First-principles data

compound  space group  system  theory  remark  substitutional energy [eV]
intermetallic CrCoPt₂  P4/mmm, #123  point defect Ir_Co, sublattice concentration 1/8  r2SCAN  doubtful  -0.5